Formula	Symmetry	Case	Theory	Λ_median of heat-carrying phonons [nm]	Median velocity of the phonons responsible for heat conduction [km s⁻¹]	Median τ of heat-carrying phonons [ps]
tin monoxide	Pmn2_1	at 300 K	r²SCAN+rVV10	120	2.1	48